Simulation summary

Task: estimate the r2SCAN+rVV10 result for the reaction Ge2H6(g) → GeH3* + GeH3* (dissociative adsorption; GeH3 goes to the Si rest atom and GeH3 to the Si adatom) at an adatom and the nearest rest atom (bare Si and bare Si) on clean silicon (111) surface with a 2×2 array of adatoms (periodic surface cell, 1.54 nm²) (remark: this method missed its lab check on barriers).
Answer: E<sub>a</sub> from the adsorbed state 0.50 eV, energy of the transition state above the separated reactants 0.12 eV, reverse activation barrier E<sub>a</sub>(rev) 2.31 eV and ΔE‡_overall, largest rise from any state to a subsequent one 0.50 eV

Q: What does r2SCAN+rVV10 give for the etch step (*O)3Hf(OH) + HF(g) → (*O)3HfF + H2O(g) (HF replacing OH; Hf in place of the reacting Si atom) on (101) surface of α-cristobalite SiO<sub>2</sub> with a single-silanol density of 4.9 nm⁻² (supercell cross-section 1.63 nm²) (remark: this method missed its lab check on barriers; a barrierless path may exist; a higher saddle may lie on the way; the saddle covers only a later part of the step)?
A: The activation energy relative to the start of the reaction path is 0.47 eV, the ΔE<sub>TS</sub> vs. isolated reactants is -1.17 eV and the ΔE<sub>overall</sub> (maximum of later-state minus earlier-state energy, incl. desorption) is 1.16 eV.